Calculated properties

With GGA-PBE, we obtain for cubic MgSc₃Ag₄ (Im3̄m) an isotropic aggregate V_S of 2.140 km/s and a Debye temperature from elastic constants of 263.5 K. With GGA-PBE, we obtain for Na3LiBrCl3 (R3m) an isotropic aggregate V_S of 1.461 km/s and a Debye temperature from elastic constants of 160.0 K. With MACE-MPA-0+D3(BJ) (machine-learned potential), we obtain for orthorhombic CdMg₂ZnO₄ (Amm2) an isotropic aggregate V_S of 2.377 km/s and a Debye temperature from elastic constants of 334.7 K. With PET-OMat-S (machine-learned potential), we obtain for orthorhombic Zr₃TiGe₄Si₄ (C222) an isotropic aggregate V_S of 3.705 km/s and a Debye temperature from elastic constants of 474.3 K. With PET-OMAD-S (machine-learned potential), we obtain for monoclinic Ga₄AlP₂As₃ (Cm) an isotropic aggregate V_S of 2.952 km/s and a Debye temperature from elastic constants of 350.6 K. Calculations on hexagonal Hf₃Ru₃BiAsP (P6̄) with PET-OMat-S (machine-learned potential) yield an isotropic aggregate V_S of 2.236 km/s and a Debye temperature from elastic constants of 287.9 K. Calculations on monoclinic Na₄Mg₄Sb₃P (Cm) with MACE-MPA-0 (machine-learned potential) yield an isotropic aggregate V_S of 2.120 km/s and a Debye temperature from elastic constants of 224.5 K. Calculations on Si7Ge (P-43m) with GGA-PBE yield an isotropic aggregate V_S of 4.748 km/s and a Debye temperature from elastic constants of 567.5 K. Calculations on monoclinic Sc₃In₂GaN₆ (P2/m) with PET-MAD-S 1.6 (machine-learned potential) yield an isotropic aggregate V_S of 4.202 km/s and a Debye temperature from elastic constants of 618.2 K. Calculations on cubic Cs₃RbAu₄ (Im3̄m) with LDA yield an isotropic aggregate V_S of 1.068 km/s and a Debye temperature from elastic constants of 111.3 K. With Stillinger-Weber (force field), we obtain for monoclinic CdZn₅Te₂SSe₃ (Cm) an isotropic aggregate V_S of 2.461 km/s and a Debye temperature from elastic constants of 280.2 K. With GGA-PBE, we obtain for trigonal Fe₃Co₂Ni (P3̄m1) an isotropic aggregate V_S of 2.155 km/s and a Debye temperature from elastic constants of 321.4 K. With EAM (force field), we obtain for orthorhombic Co₄Ni₂PtCu₅ (Pmm2) an isotropic aggregate V_S of 2.402 km/s and a Debye temperature from elastic constants of 355.2 K. With PET-MAD-S 1.6 (machine-learned potential), we obtain for monoclinic K₆Au₂Si₃Ge₅ (Pm) an isotropic aggregate V_S of 1.790 km/s and a Debye temperature from elastic constants of 191.2 K. Calculations on CsKAgSbCl6 (F-43m) with PBEsol+D3 yield an isotropic aggregate V_S of 2.026 km/s and a Debye temperature from elastic constants of 222.5 K. Calculations on V4Fe4Bi3Sb (P-43m) with r²SCAN yield an isotropic aggregate V_S of 2.039 km/s and a Debye temperature from elastic constants of 268.1 K.